DFT results

With scattering in proportion to the density of states in r2SCAN with spin-orbit coupling, we obtain for CsRb2Au3Bi2 (space group R-3m) (temperature: 300, doping: 20) a thermoelectric power for 10²⁰ electrons/cm³ at room temperature assuming a relaxation time inversely proportional to the density of states of 8 μV/K and a Seebeck coefficient α at room temperature for 10²⁰ cm⁻³ hole doping with relaxation time τ ∝ 1/DOS of 192 μV/K.
With scattering in proportion to the density of states in r2SCAN with spin-orbit coupling, we obtain for monoclinic HgAgAsTe₃ (space group No. 9) (temperature: 300, doping: 20) a thermoelectric power for 10²⁰ electrons/cm³ at room temperature assuming a relaxation time inversely proportional to the density of states of -46 μV/K and a Seebeck coefficient α at room temperature for 10²⁰ cm⁻³ hole doping with relaxation time τ ∝ 1/DOS of 26 μV/K.
Calculations on SrCaZn4N4 (space group P-3m1) (temperature: 300, doping: 20) with scattering in proportion to the density of states in r2SCAN with spin-orbit coupling yield a thermoelectric power for 10²⁰ electrons/cm³ at room temperature assuming a relaxation time inversely proportional to the density of states of -6 μV/K and a Seebeck coefficient α at room temperature for 10²⁰ cm⁻³ hole doping with relaxation time τ ∝ 1/DOS of 108 μV/K.
Calculations on rhombohedral Sb₂Te₂Se (space group No. 160) (temperature: 300, doping: 20) with scattering in proportion to the density of states in r2SCAN with spin-orbit coupling yield a thermoelectric power for 10²⁰ electrons/cm³ at room temperature assuming a relaxation time inversely proportional to the density of states of -26 μV/K and a Seebeck coefficient α at room temperature for 10²⁰ cm⁻³ hole doping with relaxation time τ ∝ 1/DOS of 26 μV/K.
With scattering in proportion to the density of states in r2SCAN with spin-orbit coupling, we obtain for Heusler Ru2TiSn (space group Fm-3m) (temperature: 300, doping: 20) a thermoelectric power for 10²⁰ electrons/cm³ at room temperature assuming a relaxation time inversely proportional to the density of states of -123 μV/K and a Seebeck coefficient α at room temperature for 10²⁰ cm⁻³ hole doping with relaxation time τ ∝ 1/DOS of 32 μV/K.
With scattering in proportion to the density of states in r2SCAN with spin-orbit coupling, we obtain for monoclinic Sn₄SrCs₂ (space group No. 11) (temperature: 300, doping: 20) a thermoelectric power for 10²⁰ electrons/cm³ at room temperature assuming a relaxation time inversely proportional to the density of states of -129 μV/K and a Seebeck coefficient α at room temperature for 10²⁰ cm⁻³ hole doping with relaxation time τ ∝ 1/DOS of 129 μV/K.
Calculations on cubic SnIrZrLi (space group No. 216) (temperature: 300, doping: 20) with scattering in proportion to the density of states in r2SCAN with spin-orbit coupling yield a thermoelectric power for 10²⁰ electrons/cm³ at room temperature assuming a relaxation time inversely proportional to the density of states of -232 μV/K and a Seebeck coefficient α at room temperature for 10²⁰ cm⁻³ hole doping with relaxation time τ ∝ 1/DOS of 169 μV/K.
With scattering in proportion to the density of states in r2SCAN with spin-orbit coupling, we obtain for orthorhombic PaAgSe₃ (space group No. 63) (temperature: 300, doping: 20) a thermoelectric power for 10²⁰ electrons/cm³ at room temperature assuming a relaxation time inversely proportional to the density of states of 116 μV/K and a Seebeck coefficient α at room temperature for 10²⁰ cm⁻³ hole doping with relaxation time τ ∝ 1/DOS of 44 μV/K.
With scattering in proportion to the density of states in r2SCAN with spin-orbit coupling, we obtain for cubic Sr₃AsCl₃ (space group No. 221) (temperature: 300, doping: 20) a thermoelectric power for 10²⁰ electrons/cm³ at room temperature assuming a relaxation time inversely proportional to the density of states of -107 μV/K and a Seebeck coefficient α at room temperature for 10²⁰ cm⁻³ hole doping with relaxation time τ ∝ 1/DOS of 58 μV/K.